Computed values

Q: What does HSE06 hybrid DFT give for tetragonal (P42/nmc) ZrO2 with Ca on 3.12% of the cation sites and Mo on 3.12% of the cation sites (stress-free, one quasi-random Zr30CaMoO64 cell) (remark: the same calculation in r2SCAN+rVV10 missed its lab check)?
A: The mean static permittivity (at fixed strain) is 43.0, the lowest principal static permittivity (at fixed strain) is 20.6, the middle principal static permittivity (at fixed strain) is 50.6 and the highest principal static permittivity (at fixed strain) is 57.8.

Task: estimate the r2SCAN meta-GGA result for tetragonal (P42/nmc) ZrO2 doped with 3.12 at.% Ti (cation basis) (stress-free, Zr31TiO64 SQS supercell, one configuration) (remark: the same calculation in r2SCAN+rVV10 missed its lab check).
Answer: mean static permittivity (at fixed strain) 54.8, lowest principal static permittivity (at fixed strain) 18.3, middle principal static permittivity (at fixed strain) 72.4 and highest principal static permittivity (at fixed strain) 73.7

Q: What does DFT-LDA give for tetragonal (P42/nmc) ZrO2 with Ti on 6.25% of the cation sites (clamped to the polar phase's (001) plane at 0% biaxial strain, in its own lowest orientation, one quasi-random Zr30Ti2O64 cell) (remark: the same calculation in r2SCAN+rVV10 missed its lab check)?
A: The mean static permittivity (at fixed strain) is 46.7, the static permittivity normal to the film (at fixed strain, with its fourfold axis in the film's plane) is 61.8, the lowest principal static permittivity (at fixed strain) is 20.0, the middle principal static permittivity (at fixed strain) is 50.2 and the highest principal static permittivity (at fixed strain) is 69.9.

Task: estimate the DFT (PBEsol) result for tetragonal (P42/nmc) HfO2 doped with 6.25 at.% Ce (cation basis) (stress-free, Hf30Ce2O64 SQS supercell, one configuration) (remark: the same calculation in r2SCAN+rVV10 missed its lab check; functionals disagree widely).
Answer: mean static permittivity (at fixed strain) 76.2, lowest principal static permittivity (at fixed strain) 19.7, middle principal static permittivity (at fixed strain) 100.6 and highest principal static permittivity (at fixed strain) 108.4